Computed values

With rev-vdW-DF2, we obtain for an adlayer of OH on the Si termination of C54-structured TiSi₂(111) (lateral cell area: 1.36 nm²) (remark: the surface itself rearranges) a Φ at 6.6 adsorbates per nm² of 3.81 eV and a mean Bader charge per adsorbate at 6.6 per nm² of -0.82 e.

Calculations on a free-standing 0.67 nm thick (110) film of W (Im-3m) (3 atomic layers, with 7 Cl atoms/nm² adsorbed in an ordered layer on the top face) with RPBE on rescaled r2SCAN geometries (remark: this method missed its lab check on elements' work functions) yield a WF (avg. of top and bottom faces) of 4.50 eV.

Calculations on a free-standing 1.52 nm diameter [110] nanowire of RuAl (Pm-3m) (58 atoms per repeat, as Al29Ru29) with RPBE on rescaled r2SCAN geometries (remark: this method missed its lab check on elements' work functions) yield an electron work function of 4.22 eV.

With r2SCAN+rVV10, we obtain for one Re atom on free-standing graphene with a 21.8° tilt boundary of pentagons and heptagons (where it lands, in a periodic sheet of 96 atoms) a Φ (atom side) of 4.12 eV.

With rev-vdW-DF2, we obtain for Zn/Co(0001) adlayer system with atomic Zn (lateral cell area: 0.85 nm²) a Φ at 16.5 adsorbates per nm² of 4.77 eV, a mean Bader charge per adsorbate at 16.5 per nm² of 0.05 e, a Φ at 18.8 adsorbates per nm² of 4.76 eV and a mean Bader charge per adsorbate at 18.8 per nm² of 0.04 e.

Calculations on S-adsorbed Mo(100) (θ = 1.3 S/nm², initially adsorbate-free surface) (A = 0.79 nm² per surface cell) with RPBE//r2SCAN+rVV10 (remark: a rebuilt layer, which a real surface needn't reach; r2SCAN+rVV10 missed its lab check on level shifts; r2SCAN+rVV10's magnetism here may be an artefact) yield an E_vac − E_F of 3.83 eV and a work function change relative to the unmodified surface of -0.08 eV.

With rev-vdW-DF2, we obtain for an adlayer of SiH on Sc/Si-terminated ScSi(010) (axes c < a < b) (1.16 nm² cell) (remark: the program warned about an electronic state) a Φ at 12.0 adsorbates per nm² of 3.96 eV, a mean Bader charge per adsorbate at 12.0 per nm² of -0.26 e, a Φ at 13.8 adsorbates per nm² of 4.05 eV and a mean Bader charge per adsorbate at 13.8 per nm² of -0.24 e.

Calculations on a free-standing 1.2 nm diameter [100] nanowire of PtAl (P213) (38 atoms per repeat, as Al19Pt19) with PBEsol on rescaled r2SCAN geometries (remark: this method missed its lab check on elements' work functions) yield an electron work function of 4.78 eV.

With RPBE//r2SCAN+rVV10, we obtain for initially bare Cu(110), after adsorbing 8.4 H per nm² (0.72 nm² cell) (remark: r2SCAN+rVV10 missed its lab check on level shifts) an E_vac − E_F of 4.80 eV and a work function change relative to the unmodified surface of 0.50 eV.

Calculations on C5H5 adsorbed on Rh(211) (lateral cell area: 1.07 nm²) with rev-vdW-DF2 yield a Φ at 3.7 adsorbates per nm² of 3.87 eV and a mean Bader charge per adsorbate at 3.7 per nm² of -0.32 e.

With rev-vdW-DF2, we obtain for EtCp-covered NiSi(111) with Ni/Si termination (lateral cell area: 1.16 nm²) a Φ at 0.9 adsorbates per nm² of 4.15 eV, a mean Bader charge per adsorbate at 0.9 per nm² of -1.70 e, a Φ at 1.7 adsorbates per nm² of 3.97 eV, a mean Bader charge per adsorbate at 1.7 per nm² of -1.74 e, a Φ at 2.6 adsorbates per nm² of 3.71 eV and a mean Bader charge per adsorbate at 2.6 per nm² of -1.76 e.

With r2SCAN+rVV10, we obtain for the clean Ir(111) surface (A = 0.76 nm² per surface cell) an E_vac − E_F of 5.65 eV.

With PBEsol on rescaled r2SCAN geometries, we obtain for a freestanding (110) thin film (t = 0.57 nm) of CuAl₂ (I4/mcm) (ordered fluorine adsorption at 4.9 atoms/nm² on the upper face of a slab of 5 atomic planes, each side ending in Al initially 1.35 Å from the Al plane beneath) (remark: this method missed its lab check on elements' work functions) a WF (avg. of top and bottom faces) of 4.39 eV.

Calculations on a free-standing 0.84 nm thick (10-10) film of MoP (P-6m2) (6 atomic layers, unlike faces with the top one P-terminated, with 9.7 H atoms/nm² adsorbed in an ordered layer on the top face) with PBEsol on rescaled r2SCAN geometries (remark: this method missed its lab check on elements' work functions) yield a WF (avg. of top and bottom faces) of 4.19 eV.

Calculations on an adlayer of RuCp on Ru(10-15) (lateral cell area: 1.35 nm²) with rev-vdW-DF2 (remark: at best metastable in rev-vdW-DF2) yield a Φ at 3.7 adsorbates per nm² of 3.74 eV and a mean Bader charge per adsorbate at 3.7 per nm² of -0.10 e.

Calculations on C₆H₆ adlayer on Si-terminated Mo₃Si(110) (lateral cell area: 1.35 nm²) with rev-vdW-DF2 yield a Φ at 3.0 adsorbates per nm² of 4.21 eV and a mean Bader charge per adsorbate at 3.0 per nm² of -0.02 e.

Calculations on an adlayer of Me-amd on Al/Co-terminated CoAl(110) (1.6 nm² cell, Me-amd: N,N'-dimethylacetamidinate) with rev-vdW-DF2 yield a Φ at 0.6 adsorbates per nm² of 4.21 eV, a mean Bader charge per adsorbate at 0.6 per nm² of -0.46 e, a Φ at 1.9 adsorbates per nm² of 3.31 eV, a mean Bader charge per adsorbate at 1.9 per nm² of -0.53 e, a Φ at 2.5 adsorbates per nm² of 2.99 eV and a mean Bader charge per adsorbate at 2.5 per nm² of -0.56 e.

Calculations on single Ca atom on freestanding 1H-TaS₂ monolayer with an S divacancy formed by removing the top and bottom S atoms of one column (adsorption configuration, supercell of 46 atoms excluding the adatom) with rev-vdW-DF2 yield a Φ (atom side) of 4.87 eV.

Calculations on a coherent epitaxial Rh film on Cu(111) (3-layer film) with r2SCAN+rVV10 yield a work function, φ of 5.35 eV, a min. distance, first deposited layer to substrate copper atoms of 2.64 angstrom, a Bader charge per atom in the first layer of -0.08 e, an unsigned Hirshfeld spin moment per atom in the outermost layer of 0.39 Bohr magnetons and an ε_d − E_F (top layer) of -2.25 eV.

Calculations on W grown pseudomorphically on the clean (100) surface of cubic TaN (3-layer film) with r2SCAN+rVV10 (remark: includes a change of the substrate itself; a soft, vacancy-free slab, unlike the real crystal; the slab's layers can slide, which moves energies by 0.2 eV) yield a work function, φ of 4.31 eV, a min. distance, first deposited layer to substrate nitrogen atoms of 2.15 angstrom, a Bader charge per atom in the first layer of 0.07 e, an unsigned Hirshfeld spin moment per atom in the outermost layer of 0.80 Bohr magnetons and an ε_d − E_F (top layer) of 0.06 eV.

Calculations on a full inhibitor layer of pyridine (bound by pyridine → C5H4N* + ½ H2) on bare Pt(111) (1.67 nm² cell, 4.2 molecules per nm²) with r2SCAN+rVV10 yield a work function φ of 2.72 eV.

Calculations on an adlayer of NbCp on Si-terminated NbSi2(10-12) (lateral cell area: 2.05 nm²) with rev-vdW-DF2 (remark: the surface itself rearranges) yield a Φ at 2.0 adsorbates per nm² of 3.98 eV, a mean Bader charge per adsorbate at 2.0 per nm² of 0.57 e, a Φ at 2.4 adsorbates per nm² of 3.94 eV, a mean Bader charge per adsorbate at 2.4 per nm² of 0.56 e, a Φ at 2.9 adsorbates per nm² of 3.92 eV and a mean Bader charge per adsorbate at 2.9 per nm² of 0.53 e.

With rev-vdW-DF2, we obtain for atomic O adlayer on Si-terminated TaSi₂(101̄2) (lateral cell area: 1.53 nm²) (remark: the surface itself rearranges; may be far too high, as forms that rebuild the surface were set aside) a Φ at 19.6 adsorbates per nm² of 5.40 eV and a mean Bader charge per adsorbate at 19.6 per nm² of -1.52 e.

Calculations on a freestanding (111) thin film (t = 3.07 nm) of CoSi₂ (Fm3̄m) (30 atomic layers, Si termination top and bottom, bulk-truncated d_12(Si–Co) = 0.77 Å, ordered O adatoms (8.2 nm⁻²) on the top face only) with RPBE on rescaled r2SCAN geometries (remark: this method missed its lab check on elements' work functions) yield a WF (avg. of top and bottom faces) of 5.91 eV.